Simulation summary

| formula | space group | theory | remark | result |
|---|---|---|---|---|
| LaOF | F$\bar{4}$3m | HSE | - | theoretical smallest direct gap 6.666 eV |
| LaAu2Zn2B | P4/mmm | LAK | - | formation energy from the elements -0.17 eV atom⁻¹ |
| barium vanadium fluoride BaV$_2$F$_6$ | P$\bar{3}$1m | SevenNet-l3i5 (machine-learned potential) | not the ground state | elastic constant C$_{44}$ 26.75 GPa; isotropic Poisson ratio (VRH) 0.356; polycrystalline longitudinal sound velocity 4.820 km s⁻¹; speed of sound (shear waves, polycrystal) 2.279 km s⁻¹; Debye temperature from elastic constants 295.3 K |
| GeSiO$_4$ | Cmmm | LDA | - | formation energy from the elements -2.58 eV atom⁻¹ |